Calculations on Y6InSnC2 [Fm-3m] with r²SCAN yield a formation enthalpy of -0.80 eV atom⁻¹.

With HSE, we obtain for MgPtScZn [F-43m] a formation enthalpy of -0.78 eV atom⁻¹.

Calculations on Ge13Pb [I-4m2] with r²SCAN yield a formation enthalpy of 0.06 eV atom⁻¹.

Calculations on Cd2Hg2SSeTe2 [Amm2] with PET-OMAD-S (machine-learned potential) yield a formation enthalpy of -0.30 eV atom⁻¹.

With PET-OMAD-S (machine-learned potential), we obtain for As2BaGe2Rh4Sr [Amm2] a formation enthalpy of -0.79 eV atom⁻¹.

Calculations on BiLi2ScTe4 [P2/m] with rev-vdW-DF2 yield a formation enthalpy of -0.90 eV atom⁻¹.

Calculations on CdPb2SSe2 [P-3m1] with TM yield a formation enthalpy of -0.55 eV atom⁻¹.

Calculations on Cu4P10Sn [R3m] with PET-OMat-S (machine-learned potential) yield a formation enthalpy of -0.14 eV atom⁻¹.

With GGA-PBEsol, we obtain for BGa2LuRu2 [P4/mmm] a formation enthalpy of -0.55 eV atom⁻¹.

With r²SCAN, we obtain for BaFeLaO4 [I4mm] a formation enthalpy of -2.77 eV atom⁻¹.

With r2SCAN+rVV10, we obtain for AlGeTe3 [C2/m] a formation enthalpy of -0.30 eV atom⁻¹.

Calculations on Al6GaP7 [R3m] with GGA-PBEsol yield a formation enthalpy of -0.55 eV atom⁻¹.